First-principles data

Calculations on substitutional Nb on the Si site (Nb(Si)) in 4H-CSi (4H polytype, charge 0, spin 1/2, on the quasi-cubic site of Si, about C1 symmetry, nucleus: C with 3 Si at 1.86 to 1.87 Å and 1 Nb at 2.12 Å, 2.12 Å from the atom with the most spin) with DD-PBE0 on HSE06 geometries (remark: not fully relaxed) yield an isotropic ¹³C hyperfine coupling constant of -13.8 MHz, a ¹³C anisotropic hyperfine parameter b (A∥ = a + 2b) of 1.21 MHz and a spin-up minus spin-down electron count in the atom's Voronoi cell of 0.029 electrons.
With r²SCAN on HSE06 geometries, we obtain for Al on C's site next to S on C's site in C [Fd-3m] (charge 0, spin 1/2, about Cs symmetry, nucleus: C with 4 C at 1.52 to 1.57 Å, 2.48 Å from the atom with the most spin, mean of 2 alike) (remark: in a test radical the isotropic part was over 25% off the all-electron value) an isotropic ¹³C hyperfine coupling constant of 34.8 MHz and a ¹³C anisotropic hyperfine parameter b (A∥ = a + 2b) of 0.89 MHz.